{"compound": "Cu2HgO4", "space_group": "I41/a", "method": "DFT-r2SCAN", "volume per atom [Å3/atom]": 11.1}
{"compound": "WNb2Ti3O14", "space_group": "C2/m", "method": "r2SCAN+rVV10", "volume per atom [Å3/atom]": 12.4}
{"compound": "Sn2GeO6", "space_group": "P21/c", "method": "DFT-HSE06", "volume per atom [Å3/atom]": 11.1}
{"compound": "Rh2Cr", "space_group": "P63/mmc", "method": "DFT-r2SCAN", "volume per atom [Å3/atom]": 13.5}
{"compound": "SiTeS", "space_group": "P21/c", "method": "r2SCAN+rVV10", "volume per atom [Å3/atom]": 29.1}
{"compound": "Pb2Ba3O7", "space_group": "P42/mnm", "method": "DFT-r2SCAN", "volume per atom [Å3/atom]": 16.9}
{"compound": "VGd4O4Se3", "space_group": "P2/m", "method": "DFT-r2SCAN", "volume per atom [Å3/atom]": 18.2}
{"compound": "RbLaYPt6", "space_group": "P-3m1", "method": "DFT-r2SCAN", "volume per atom [Å3/atom]": 19.9}
{"compound": "P4O6S", "space_group": "P21/c", "method": "r2SCAN+rVV10", "volume per atom [Å3/atom]": 15.9}
{"compound": "Ca2La2NiO6(O2)", "space_group": "C2/m", "system": "no spin", "method": "DFT-r2SCAN", "volume per atom [Å3/atom]": 12.3}
{"compound": "Nb2SrO4", "space_group": "Pmm2", "method": "DFT-r2SCAN", "volume per atom [Å3/atom]": 13.4}
{"compound": "TaSi38BC40", "space_group": "Pmm2", "method": "r2SCAN+rVV10", "volume per atom [Å3/atom]": 10.3}